crystal & method & remark & energy of the transition state relative to the gas-phase reactant [eV] \\
\hline
the reaction Rh(CH2CHCH2)3* → Rh(CH2CHCH2)2* + CH2CHCH2* on Rh(100) & r2SCAN+rVV10//rev-vdW-DF2 & the same calculation in rev-vdW-DF2 missed its lab check; the path may not begin at the reactant's pose; it probably has a faster way to split; the saddle is mainly another motion than the bond's breaking; the top lies below the separated reactants or products & -5.08 \\